Simulation summary

Calculations on BaCu₂O₂ [I4₁/amd] (+4.5% shear strain between [001] and [100]) with PBEsol (remark: doubtful) yield a static εr of 16.
With r2SCAN, we obtain for CsClF₆ [R-3m] (-2% uniaxial strain along [11-20]) a static εr of 7.
Calculations on ordered LiMg₀.₅Zn₀.₅N [R3m] (+4.5% shear strain between [11-20] and [1-100]) with r2SCAN+D4 yield a static εr of 12.
With r2SCAN+D4, we obtain for RbBeCl₃ [Cmc2₁] a static εr of 5.
Calculations on Na₃AgBr₃I [Cm] with r2SCAN yield a static εr of 4.
Calculations on LaY3Pd4O10 [Pm] (+1.2% biaxial strain in the (001) plane) with r2SCAN yield a static εr of 18.
Calculations on Zn₂SiO₄ phase II (at 9 GPa) with r2SCAN+D3(BJ)-ATM yield a static εr of 11. Experiment gives Zn2SiO4 (willemite, R-3) at ambient pressure a static permittivity of 6.6 (ceramic, millimetre-wave frequency).
Calculations on ordered Ba₀.₅Sr₀.₅AlGaO₄ [P-3] (-0.5% biaxial strain in the (0001) plane) with r2SCAN yield a static εr of 13.
Calculations on Al4CO4 [Cmc21] (+1% biaxial strain in the (001) plane) with r2SCAN yield a static εr of 6.
With PBEsol, we obtain for Sr4Se2BrCl3 [Cm] (on the lattice of Sr4Te2BrCl3) a static εr of 12.
With PBEsol, we obtain for LiTiPdIn [F-43m] (remark: doubtful) a static εr of 33.
With PBEsol, we obtain for KNaSbH [P3m1] a static εr of 13.
Calculations on ordered K₁.₅Na₀.₅S [P-4m2] with PBEsol yield a static εr of 7.
With r2SCAN, we obtain for BaHBrCl [Pm] (+1% biaxial strain in the (001) plane, other dimensions held) a static εr of 9.
Calculations on AgAlSiSe₄ [I-4] (+2% uniaxial strain along [001], other dimensions held) with PBEsol yield a static εr of 10.
Calculations on IrSbP [P21/c] with PBEsol (remark: doubtful) yield a static εr of 27.
Calculations on ordered Zn₀.₅Cd₀.₅S₀.₅Se₀.₅ [Cm] (at 1 GPa) with PBEsol (remark: doubtful) yield a static εr of 10.
Calculations on Li₂PbSSe₂ [Cmc2₁] with PBEsol (remark: doubtful) yield a static εr of 11.
Calculations on Ga₂SiTe [I-42d] (+2% uniaxial strain along [001], other dimensions held) with PBEsol (remark: doubtful) yield a static εr of 17.
Calculations on NiAs-type MgTe [P63/mmc] with r2SCAN yield a static εr of 18. In the lab, MgTe (β, wurtzite, P63mc) shows a static permittivity of 6.1.
With PBEsol, we obtain for BaCa2S3 [Immm] a static εr of 16.
Calculations on Zn₃TeS₂ [I2₁2₁2₁] with PBEsol (remark: doubtful) yield a static εr of 18.
Calculations on Mg₂BiSbO₆ [R-3] with PBEsol yield a static εr of 19.
Calculations on CsRbNa2S2 [P4mm] with r2SCAN+D3(BJ) yield a static εr of 8.